Simulation summary

| Compound | System | Theory | Remark | Complexation free energy at 25 °C (reactant complex minus separated reactants) [kJ mol⁻¹] | ΔG‡ relative to separated reactants (Si-O forming, Si-O breaking, 4 H transfers, 25 °C) [kJ mol⁻¹] | ΔG of the product complex vs. separated reactants (25 °C) [kJ mol⁻¹] |
|---|---|---|---|---|---|---|
| Si(OSiH₃)₃–OSiH₃ + H2O (aqueous Si–O cleavage assisted by H₃PO₄, SiO₂ cluster model) | with 3 extra water molecules treated explicitly, 1 mol L⁻¹ etchant, direct pathway involving no adduct | LC-ωPBE-D3(BJ)/SMD//B3LYP-D4 | this method missed its lab check | 27.4 | 87.7 | 30.2 |